{"formula": "CaLa2Bi2", "sg": "P4/mbm, tetragonal", "xc": "r2SCAN", "remark": "the crystal is unstable", "energy liberated by reaction with solid Al [eV per Al atom]": 0.87}
{"formula": "L21 ScNi2In", "xc": "r2SCAN", "energy liberated by reaction with solid Al [eV per Al atom]": 1.11, "mass of Al taken up in step 1 relative to initial sample mass [%]": 9.7}
{"formula": "Ag3O", "sg": "P-31m, trigonal", "xc": "r2SCAN", "energy liberated by reaction with solid Al [eV per Al atom]": 7.70, "mass of Al taken up in step 1 relative to initial sample mass [%]": 4.0}
{"formula": "Tm2FeAl3", "sg": "P6_3/mmc, hexagonal", "xc": "r2SCAN", "energy liberated by reaction with solid Al [eV per Al atom]": 0.69, "mass of Al taken up in step 1 relative to initial sample mass [%]": 6.8}